Compound & Space group & System & Theory & Remark & Result \\
\hline
PtCoF₆ & R-3 & - & r²SCAN+rVV10 & - & largest spin moment on one atom 2.689 μB \\
In₂Sc₃Y₃N₈ & R-3m & carbon dopant on a nitrogen site (C_N) (site 3 of 4), 1 in every 24 substituted & sX-LDA & - & calculated gap between filled and empty levels 0.534 eV; net spin moment of the cell 1 μB; largest spin moment on one atom 0.383 μB \\
Zn₆W & Fm-3m & - & DFT-HSE06 & doubtful & density of states within about 0.4 eV of the Fermi level 0.421 states/eV per atom \\
SiO₂ & C2/c & bromine dopant on an oxygen site (Br_O) (site 1 of 3), with 4.17% bromine & HISS & - & calculated gap between filled and empty levels 3.357 eV; net spin moment of the cell 1 μB; largest spin moment on one atom 0.137 μB \\
Co₂CaSiGe & I4mm & indium dopant on a germanium site (In_Ge), with 20% indium & DFT-r2SCAN & - & density of states within about 0.4 eV of the Fermi level 0.451 states/eV per atom \\
Sr2Pd4PSb3 & P-4m2 & Sn substituting for Sb (4-fold site), 1 in 12 & r²SCAN+SOC & - & density of states within about 0.4 eV of the Fermi level 0.469 states/eV per atom \\
Al₄Ni₂RhIr & R-3m & - & DFT-r2SCAN & - & volume 12.7 Å³ per atom \\
RhTe₆Cl₃ & R-3c & neutral interstitial tellurium (Teᵢ), 40-atom host supercell & rVV10 & - & calculated widest gap near the Fermi level 0.758 eV; calculated gap between filled and empty levels 0.758 eV \\
Cu₂ScMg(10-10) surface & P6₃/mmc & film 7.6 angstroms in thickness & MS-B86bl & doubtful: it includes the strain energy of another functional's geometry & surface energy 1.60 J/m² \\
AuCuCs₂I₆(100) surface & I4/mmm & film 4.0 angstroms in thickness & DFT-PBEsol & - & electron affinity 4.96 eV \\
Ti2Ni2Zn3 & R-3m & - & MACE-MPA-0 (machine-learned potential) & - & shear modulus (Hill average) 28.61 GPa; Young's modulus (Hill average) 79.24 GPa; elastic constant C11 186.6 GPa; elastic constant C12 116.5 GPa; elastic constant C13 70.06 GPa; elastic constant C33 159.4 GPa \\
FeSc₂Si₂ & C2/m & aluminum dopant on a silicon site (Al_Si) (3-fold site), 1 in every 12 substituted & DFT-HSE06 & - & substitution energy 1.21 eV \\
AgSeO₃ & P2₁/m & - & r²SCAN+rVV10 & - & density of states within about 0.2 eV of the Fermi level 0.658 states/eV per atom \\
Sc3GaN4 & Cmmm & neutral Sc-on-Ga antisite, 32-atom cell, from the pure elements & TM & doubtful: it includes the strain energy of another functional's geometry & formation energy -3.88 eV \\
Ni₂V₂Ba₂As₃P & C2 & - & DFT-r2SCAN & - & formation energy -0.93 eV per atom \\
In₄Se₃S & P2/m & two-dimensional structure, 1-layer slab & HSE12s & doubtful & hole mass (harmonic mean over directions) 3.765 m_e \\
Al₅GaInP₇ & R3m & neutral aluminum vacancy (V_Al) (site 2 of 5), pure-element reservoirs, 42-atom supercell & MACE-MPA-0 (machine-learned potential) & - & formation energy 2.70 eV \\
MoV₂O₆(101) surface & P4₂/mnm & film 8.1 angstroms in thickness & vdW-DF-cx & doubtful: the gap is so narrow that the bands may be crossed or inverted & calculated band gap 0.06 eV \\
Cu₁₁Sb₃ & Pm & neutral antimony-on-copper antisite defect (Sb_Cu) (site 1 of 11), 28-atom simulation cell, Cu-rich chemical potentials & r²SCAN+SOC & doubtful: it includes the strain energy of another functional's geometry & formation energy 1.58 eV \\
Au₂CaBaAs₂ & P-3m1 & neutral interstitial barium (Baᵢ), pure-element reservoirs, 24-atom supercell & DFT-r2SCAN & doubtful: a label or description may not fit the structure that was computed & formation energy 2.40 eV \\
ZnBa₂AsSb & P2₁/m & neutral barium vacancy (V_Ba) (3-fold site), pure-element reservoirs, 30-atom supercell & PET-OMAD-S (machine-learned potential) & - & formation energy 4.04 eV \\
GaNi₂Ca(10-10) surface & P6₃/mmc & film 7.1 angstroms in thickness & HISS & doubtful: it includes the strain energy of another functional's geometry & surface energy 1.48 J/m² \\
Y6Au4AlGa & I4/mmm & - & DFT-r2SCAN & - & formation energy -0.81 eV per atom \\
NiMg₇O₈ & P4/mmm & copper dopant on a magnesium site (Cu_Mg) (site 3 of 4), 1 in every 28 substituted & r²SCAN+rVV10 & doubtful & substitution energy 4.87 eV \\
Ti₂ScLiO₆ & R3 & - & r²SCAN+D3(BJ) & - & calculated widest gap near the Fermi level 3.715 eV; calculated gap between filled and empty levels 3.715 eV \\
NiHfSc & Pnma & - & DFT-HSE06 & doubtful: it includes the strain energy of another functional's geometry & formation energy -0.40 eV per atom \\
Cd₂MgSSe₂(100) surface & Cmc2₁ & film 12.6 angstroms in thickness & DFT-r2SCAN & - & surface energy 0.36 J/m² \\
Pt₃SO₃ & R-3c & - & DFT-PBEsol & doubtful & density of states within about 0.4 eV of the Fermi level 0.860 states/eV per atom \\
Y6Sb2As3Te & P-1 & neutral Te interstitial, 36-atom cell & DFT (LDA) & - & density of states within about 0.4 eV of the Fermi level 0.238 states/eV per atom \\
Zn₄P₆N₁₂Se & I-43m & neutral selenium-on-phosphorus antisite defect (Se_P), pure-element reservoirs, 46-atom supercell & DFT-PBEsol & - & formation energy 7.27 eV \\
MoNb₄Ta₄(100) surface & I4/mmm & film 9.8 angstroms in thickness & DFT-r2SCAN & - & calculated band gap 0.00 eV \\
AlIn₃As₂Sb₂ & P1 & - & rev-vdW-DF2 & doubtful: the k-points may have missed a band edge, or a crossing of bands & calculated gap between filled and empty levels 0.157 eV \\